DFT results

Formula & Symmetry & Case & Functional & Result \\
\hline
Ni₈O₇ & P3̄m1, #164 & - & r²SCAN & largest atomic moment 1.57 μB; magnetisation 0.06 T; size of the spin polarisation at Fermi level 55 %; lead of parallel spins over the best other order -145 meV per magnetic atom \\
Ba4Ge3O10 & C2/c & - & r²SCAN & bulk modulus 58 GPa \\
SrLa2BeN3 & P4/mmm & (110) surface & GGA-PBEsol & work function 1.95 eV \\
CrSe2 & C2/m & - & r²SCAN & density 5.30 g/cm³; energy above competing phases 72 meV/atom; cohesive energy 3.47 eV/atom; states at Fermi level 0.42 per eV per atom \\